IrNbO6Zn [P42nm] by r²SCAN -> formation energy from the elements -1.75 eV atom⁻¹
Mn2Co2NiPtAl2 [P-4m2] by r²SCAN -> formation energy from the elements -0.60 eV atom⁻¹
Nb5Ru6Sc [P2/m] by r²SCAN -> formation energy from the elements -0.35 eV atom⁻¹
Cu4Au3In [Pmma] by r²SCAN -> formation energy from the elements -0.06 eV atom⁻¹
CaMg5Pt2 [Immm] by r²SCAN -> formation energy from the elements -0.60 eV atom⁻¹
B6Ga2Ni21 [Fm-3m] by r²SCAN -> formation energy from the elements -0.29 eV atom⁻¹
SrAu2 [Imma] by r²SCAN -> formation energy from the elements -0.79 eV atom⁻¹
AuPdZr [I4mm] by r²SCAN -> formation energy from the elements -0.80 eV atom⁻¹
NdNi2As2 [I4/mmm] by r²SCAN -> formation energy from the elements -0.86 eV atom⁻¹
IrMg4Zn2 [R-3m] by r²SCAN -> formation energy from the elements -0.22 eV atom⁻¹
Rh5Ti6Zn [C2/m] by r²SCAN -> formation energy from the elements -0.71 eV atom⁻¹
CCo4Fe2Ga2 [I4/mmm] by r²SCAN -> formation energy from the elements -0.08 eV atom⁻¹